{"formula": "substitutionally Zr-doped Zn2SnO4 (P4122) (6.25% of Zn sites, 1.5×10²¹ cm⁻³)", "case": "ordered neutral dopants, site coordinated by 6 O, undoped-host r2SCAN lattice, point symmetry 2", "xc": "DFT-r2SCAN", "remark": "not checked against measurements; another form is close in energy, and other methods may prefer it", "mean nearest-neighbour distance of zirconium [angstrom]": 2.107, "shortest distance from Zr to an atom in its first coordination shell [angstrom]": 2.025, "largest first-shell Zr–neighbor separation [angstrom]": 2.201, "off-site displacement of the zirconium atom [angstrom]": 0.09, "average bond length of the replaced host atom before doping [angstrom]": 2.123, "direction-averaged linear strain of the lattice at zero stress [%]": 0.928}